Simulation summary

crystal & space group & case & method & energy relative to the unstrained cell [meV/atom] & mean in-plane stress, positive in tension [GPa] \\
\hline
trigonal ordered In$_{0.5}$Ga$_{0.5}$As & P3m1 & -0.5% isotropic strain within the (0001) plane & PBE & 0.524 & -0.606 \\